DFT results

With DFT (PBEsol), we obtain for the (010) surface of PtPdSi$_2$ (platinum palladium silicide) (Pmc2$_1$, no. 26) (12.0 Å film) a work function of 4.82 eV.

With rev-vdW-DF2, we obtain for the (0001) surface of hcp lanthanum (6.0 Å film) a work function of 3.41 eV. When La (phase not stated) is measured, the work function is 3.3 eV (thermionic).

Calculations on the (110) surface of L10 iron platinum (7.6 Å film) with DFT (PBE) yield a work function of 4.97 eV.

Calculations on the (001) surface of B20 nickel monosilicide (P2$_1$3, no. 198) (8.9 Å film) with DFT (PBEsol) yield a work function of 4.79 eV. Experimentally, NiSi (Pnma) has a work function of 4.84 eV (approximate value).

Calculations on the (001) surface of rock-salt GaN (Fm-3m) (10.6 Å film) with DFT (PBEsol) yield a work function of 4.74 eV. Experiment gives GaN (P63mc) a work function of 4.1 eV.

With DFT (r2SCAN), we obtain for the (010) surface of RuNiSi2 (Pmn21) (10.9 Å film) a work function of 4.60 eV.

Calculations on the (001) surface of cubic scandium nitride (13.5 Å film) with DFT (PBEsol) yield a work function of 3.59 eV.

With DFT (PBE), we obtain for the (110) surface of Ta2NbRu3 (P4/mmm) (6.5 Å film) a work function of 4.54 eV.

With DFT (PBE), we obtain for the (010) surface of ScNbSi$_2$ (scandium niobium silicide) (Pmc2$_1$, no. 26) (15.6 Å film) a work function of 3.72 eV.

With DFT (PBE), we obtain for the (001) surface of B20 RhGe (P213) (7.3 Å film) a work function of 4.51 eV.

Calculations on the (110) surface of Ir-Pt compound IrPt$_3$ (P4/mmm, no. 123) (7.9 Å film) with DFT (LDA) yield a work function of 5.95 eV.

With DFT (PBE), we obtain for the (110) surface of Ag-Ni-Cu-Al compound AgNiCuAl (P4mm, no. 99) (4.1 Å film) a work function of 4.22 eV.

Calculations on a thin (010)-oriented layer of ordered Ta$_{0.5}$Nb$_{0.5}$ (about 14 Å thick ({110} on the underlying cubic axes)) with DFT (PBE) yield a work function of 4.76 eV.

With DFT (PBEsol), we obtain for the (111) surface of ordered Mg$_{0.75}$Cd$_{0.25}$ (Pm$\bar{3}$m, no. 221) (10.2 Å film) a work function of 3.95 eV.

With WC, we obtain for a sheet of ZrTe2 (P-3m1) (1 layer) a work function of 4.95 eV.

With DFT (r2SCAN), we obtain for the (010) surface of Ag-Cu-Sn compound Ag$_2$CuSn (Pm, no. 6) (20.6 Å film) a work function of 4.52 eV.

With DFT (r2SCAN), we obtain for the (11$\bar{2}$0) surface of Ru-Rh-Co compound Ru$_2$RhCo$_2$ (R3m, no. 160) (7.8 Å film) (remark: doubtful) a work function of 4.38 eV.

Calculations on the (100) surface of Cd-Al compound Cd$_2$Al$_5$ (I4/mmm, no. 139) (5.9 Å film) with PW91 yield a work function of 3.75 eV.

Calculations on a thin (111)-oriented layer of Mo (molybdenum) (about 8 Å thick, with Nb for the outermost Mo) with DFT (PBEsol) yield a work function of 3.65 eV.

Calculations on the (010) surface of Si$_2$GeC (Cm, no. 8) (5.2 Å film) with optB88-vdW yield a work function of 4.57 eV.

Calculations on the (100) surface of Ti2GeSi3 (C2) (4.2 Å film) with DFT (LDA) yield a work function of 4.47 eV.

Calculations on the (110) surface of Co-Al compound CoAl$_3$ (P4/mmm, no. 123) (3.9 Å film) with DFT (LDA) yield a work function of 4.64 eV.

With DFT (PBE), we obtain for a two-dimensional (2D) nanosheet of TaWSe$_4$ (tantalum tungsten selenide) a work function of 5.28 eV.

With revPBE, we obtain for the (11$\bar{2}$0) surface of Ta$_2$BP (R$\bar{3}$m, no. 166) (5.0 Å film) a work function of 4.20 eV.